free-standing defect-free H-phase WSe₂ monolayer with one Ni adatom, at 2% biaxial tensile strain | rev-vdW-DF2 on r²SCAN+rVV10 geometries (remark: not checked against measurements) | trans-sheet penetration energy barrier measured from the as-landed position: 1.04 eV
single Cr atom on freestanding pristine monolayer 1T-HfSe₂ | rev-vdW-DF2 on r²SCAN+rVV10 geometries (remark: not checked against measurements; may not be converged) | trans-sheet penetration energy barrier measured from the as-landed position: 2.35 eV
Pt adatom on a free-standing h-BN monolayer with a 21.8° 5-7 grain boundary with N-N bonds | RPBE on r²SCAN+rVV10 geometries (remark: not checked against measurements) | E_a for penetration of the sheet from above, from the landing site: 2.34 eV | energy barrier for penetration through the sheet from below, measured from the landing site: 2.34 eV
Li adatom on free-standing O-doped 1H-MoS₂ monolayer (one upper-face S replaced by O) | RPBE on r²SCAN+rVV10 geometries (remark: not checked against measurements) | E_a for penetration of the sheet from above, from the landing site: 4.99 eV | energy barrier for penetration through the sheet from below, measured from the landing site: 4.63 eV
one Sb atom on free-standing monolayer 1H-WSe2 with a vacancy of one W and three of its Se neighbours (cut from the upper face) | HSE06+rVV10 on r²SCAN+rVV10 geometries (remark: not checked against measurements; leaving the opening costs more) | E_a for penetration of the sheet from above, from the landing site: 1.27 eV | energy barrier for penetration through the sheet from below, measured from the landing site: 1.12 eV
single Ir atom on freestanding 1H-TaS₂ monolayer with an S divacancy formed by removing the top and bottom S atoms of one column | rev-vdW-DF2 (remark: not checked against measurements; leaving the opening costs more) | trans-sheet penetration energy barrier measured from the as-landed position: 1.52 eV
lone strontium (Sr) atom on free-standing monolayer hexagonal BN with a single B vacancy whose 3 surrounding atoms are O-substituted | RPBE on r²SCAN+rVV10 geometries (remark: not checked against measurements) | trans-sheet penetration energy barrier measured from the as-landed position: 3.59 eV
one scandium atom on a free-standing graphene sheet with a four-atom vacancy (a carbon atom and its three bonded neighbours removed) | RPBE on r²SCAN+rVV10 geometries (remark: not checked against measurements; a trap on the path costs more to leave; leaving the opening costs more) | trans-sheet penetration energy barrier measured from the as-landed position: 0.18 eV
one Sb adatom on unsupported graphene with a four-atom hole (a C and its three first neighbours) whose 6 dangling bonds are each passivated by one H | RPBE on r²SCAN+rVV10 geometries (remark: not checked against measurements) | trans-sheet penetration energy barrier measured from the as-landed position: 0.89 eV | activation energy for penetration of the sheet from its lowest-energy site: 1.42 eV
one Mg atom on free-standing graphene with a six-atom hole (one ring) whose 6 rim atoms each carry one H | HSE06+rVV10 on r²SCAN+rVV10 geometries (remark: not checked against measurements) | trans-sheet penetration energy barrier measured from the as-landed position: 2.40 eV
single Ni atom on free-standing ML 1T-HfSe₂ with a top-bottom Se vacancy pair at the shortest possible separation | HSE06+rVV10 on r²SCAN+rVV10 geometries (remark: not checked against measurements; the empty opening is metastable) | trans-sheet penetration energy barrier measured from the as-landed position: 1.20 eV
Mn adatom on free-standing O-doped 1H-MoTe₂ monolayer (one upper-face Te replaced by O) | rev-vdW-DF2 on r²SCAN+rVV10 geometries (remark: not checked against measurements; assumes that the spin changes freely) | E_a for penetration of the sheet from above, from the landing site: 1.01 eV | energy barrier for penetration through the sheet from below, measured from the landing site: 0.16 eV | activation energy for penetration of the sheet from its lowest-energy site: 1.61 eV
one Pd atom on free-standing monolayer h-BN with a four-atom hole (one N and its three neighbours) whose 6 rim atoms are replaced by O | r²SCAN+rVV10 (remark: not checked against measurements) | trans-sheet penetration energy barrier measured from the as-landed position: 0.05 eV
one Ti adatom on freestanding intact graphene with the in-plane lattice expanded by 4% biaxially | r²SCAN+rVV10 (remark: not checked against measurements) | trans-sheet penetration energy barrier measured from the as-landed position: 5.58 eV
one W atom on free-standing monolayer 1H-WS2 with one S vacancy in the upper face | RPBE on r²SCAN+rVV10 geometries (remark: not checked against measurements; from below, a trap on the path costs more to leave; assumes that the spin changes freely) | E_a for penetration of the sheet from above, from the landing site: 4.33 eV | energy barrier for penetration through the sheet from below, measured from the landing site: 3.06 eV
one Au atom on free-standing monolayer 1H-MoS2 with two neighbouring S vacancies in the upper face | RPBE on r²SCAN+rVV10 geometries (remark: not checked against measurements) | E_a for penetration of the sheet from above, from the landing site: 5.01 eV | energy barrier for penetration through the sheet from below, measured from the landing site: 3.42 eV
single Nb atom on suspended single-layer 1T-PtS₂ with one V_S in the top face | HSE06+rVV10 on r²SCAN+rVV10 geometries (remark: not checked against measurements; a trap on the path costs more to leave; from below, a trap on the path costs more to leave; assumes that the spin changes freely) | E_a for penetration of the sheet from above, from the landing site: 1.34 eV | energy barrier for penetration through the sheet from below, measured from the landing site: 0.29 eV
one Mn atom on free-standing monolayer 1H-WSe2 with one W vacancy | RPBE on r²SCAN+rVV10 geometries (remark: not checked against measurements; leaving the opening costs more; this method shows no barrier at that structure) | E_a for penetration of the sheet from above, from the landing site: -0.13 eV | energy barrier for penetration through the sheet from below, measured from the landing site: -0.12 eV
single Mo atom on freestanding pristine monolayer 1T-ZrS₂ | rev-vdW-DF2 on r²SCAN+rVV10 geometries (remark: not checked against measurements) | trans-sheet penetration energy barrier measured from the as-landed position: 2.36 eV
single Y atom on freestanding 1H-WS₂ monolayer with an S divacancy formed by removing the top and bottom S atoms of one column | r²SCAN+rVV10 (remark: not checked against measurements) | trans-sheet penetration energy barrier measured from the as-landed position: 6.04 eV
one Sc atom on free-standing monolayer h-BN with a divacancy | HSE06+rVV10 on r²SCAN+rVV10 geometries (remark: not checked against measurements; leaving the opening costs more) | trans-sheet penetration energy barrier measured from the as-landed position: 0.87 eV
Au adatom on a free-standing 1H-NbS₂ monolayer containing a single top-layer S vacancy | r²SCAN+rVV10 on rev-vdW-DF2 geometries (remark: not checked against measurements; noisy, as this method makes the sheet falsely magnetic) | E_a for penetration of the sheet from above, from the landing site: 3.45 eV | energy barrier for penetration through the sheet from below, measured from the landing site: 3.43 eV
one Zn atom on free-standing monolayer 1H-WS2 with two neighbouring S vacancies in the upper face | r²SCAN+rVV10 (remark: not checked against measurements; assumes that the spin changes freely) | E_a for penetration of the sheet from above, from the landing site: 3.78 eV | energy barrier for penetration through the sheet from below, measured from the landing site: 3.27 eV
one Cr atom on free-standing monolayer InSe with one Se vacancy in the upper face | r²SCAN+rVV10 (remark: not checked against measurements; a trap on the path costs more to leave; from below, a trap on the path costs more to leave) | E_a for penetration of the sheet from above, from the landing site: 0.78 eV | energy barrier for penetration through the sheet from below, measured from the landing site: 0.27 eV
one Zn atom on an ideal, vacancy-free GaSe ML membrane (freestanding) | rev-vdW-DF2 on r²SCAN+rVV10 geometries (remark: not checked against measurements) | trans-sheet penetration energy barrier measured from the as-landed position: 2.18 eV
single Cr atom on freestanding 1H-TaS₂ monolayer with an S divacancy formed by removing the top and bottom S atoms of one column | rev-vdW-DF2 (remark: not checked against measurements) | trans-sheet penetration energy barrier measured from the as-landed position: 1.93 eV
one Mo adatom on freestanding intact graphene with the in-plane lattice expanded by 4% biaxially | HSE06+rVV10 on r²SCAN+rVV10 geometries (remark: not checked against measurements; assumes that the spin changes freely) | trans-sheet penetration energy barrier measured from the as-landed position: 5.21 eV
one Ni atom on free-standing monolayer h-BN with a four-atom hole (one N and its three neighbours) whose 6 rim atoms are replaced by O | rev-vdW-DF2 on r²SCAN+rVV10 geometries (remark: not checked against measurements) | trans-sheet penetration energy barrier measured from the as-landed position: 0.31 eV
single Ta atom on freestanding monolayer 1H-MoS₂ with a top-and-bottom S pair both substituted by O | RPBE on r²SCAN+rVV10 geometries (remark: not checked against measurements) | trans-sheet penetration energy barrier measured from the as-landed position: 1.98 eV
single Ga atom on freestanding graphene with a divacancy whose 4 edge carbons each bind a single H | HSE06+rVV10 on r²SCAN+rVV10 geometries (remark: not checked against measurements) | trans-sheet penetration energy barrier measured from the as-landed position: 2.08 eV
one Ga atom on free-standing monolayer h-BN with a four-atom hole (one B and its three neighbours) | rev-vdW-DF2 on r²SCAN+rVV10 geometries (remark: not checked against measurements; the top is a crossing of two electronic states) | trans-sheet penetration energy barrier measured from the as-landed position: 2.69 eV
single Cs atom on suspended single-layer 1T-PtS₂ with one V_S in the top face | rev-vdW-DF2 on r²SCAN+rVV10 geometries (remark: not checked against measurements) | E_a for penetration of the sheet from above, from the landing site: 6.31 eV | energy barrier for penetration through the sheet from below, measured from the landing site: 6.01 eV